crystal, space group, system, functional, remark, ⁶⁹Ga isotropic hyperfine coupling [MHz], axial hyperfine coupling constant b of ⁶⁹Ga (with A∥ = a + 2b) [MHz]
wurtzite gallium(III) nitride, No. 186, "defect pair of the lithium interstitial and iron substituting for gallium, charge +1, spin 5/2, about Cs symmetry, nucleus: Ga with 4 N at 1.94 to 1.95 Å, 3.19 Å from the atom with the most spin, mean of 2 alike, the lower in isotropic coupling's size of 2 such", HSE06, the isotropic part lacks core polarization, 6.04, 1.02